Computed values

formula  symmetry  case  lab value  functional  result
CsFO5TcW  Imma, orthorhombic  -  -  r2SCAN+U  volumetric mass density 6.15 g/cm^3
ruthenium vanadium oxide Ru2VO6  P21/c, monoclinic  -  -  r2SCAN+U  maximum atomic magnetic moment μ_max 0.89 μB; μ_0M_s 0.00 T; energetic preference for ferromagnetism over the lowest-lying alternative ordering -54 meV per magnetic atom
Sc3Pt2In3  P-62m  (10-11) surface  -  r2SCAN  E_surf 1.4 J/m^2
Hf-Sn compound Hf3Sn  Pm-3m, cubic  -  -  r2SCAN  volumetric mass density 12.61 g/cm^3; ΔE vs. competing phases 23 meV per atom; E_coh 5.85 eV atom⁻¹; N(EF) 0.63 per eV per atom
boron trioxide (B2O3)  Fdd2, orthorhombic  -  B2O3 (amorphous): density 1.844 g/cm³ (291 to 298 K); B2O3 (phase not stated): cohesive energy 6.467 eV per atom (heats of formation)  r2SCAN+rVV10  volumetric mass density 1.82 g/cm^3; ΔE vs. competing phases 52 meV per atom; E_coh 6.76 eV atom⁻¹
barium vanadium oxide BaV4O6  P4/mmm, tetragonal  (210) facet  -  r2SCAN  E_surf 1.4 J/m^2
mercury phosphide HgP2  P-3m1, trigonal  -  -  r2SCAN+rVV10  shear modulus G 17 GPa; modulus of elasticity in tension 43 GPa
scandium vanadium germanide ScV2Ge  Pmmm, orthorhombic  -  -  r2SCAN  volumetric mass density 5.55 g/cm^3; ΔE vs. competing phases 54 meV per atom; E_coh 4.79 eV atom⁻¹; N(EF) 0.76 per eV per atom